First-principles data

Crystal, Space group, Case, Functional, Remark, Calculated direct band gap [eV]
KHgSe, C2/m, "(001) surface, 14.5 Å film", HSE06@PBE, -, 1.553
BeAg2SnS4, I-4, -, LDA, -, 0.853
(1 1 0)-oriented tetragonal RbAuC2 surface, "P4/mmm, tetragonal", 15.8 Å film, HSE12+SOC, -, 2.942
cubic FeSeS, "P213, cubic", -, LDA, doubtful: the result may owe much to the strain of another method's geometry, 0.758